When an O vacancy with added Cl near the interface of nitrided SiO2 on the polar faces of 4H-SiC (0.9 Å into nitrided a-SiO2 from interface 1 (Si-face 4H-SiC(0001)/SiO2)) is calculated with r²SCAN (remark: one site in one model; one charge is only metastable; the same calculation in HSE06 missed its lab check), the E(0/-1) − E_V in terms of the 4H-SiC valence band edge is 2.74 eV.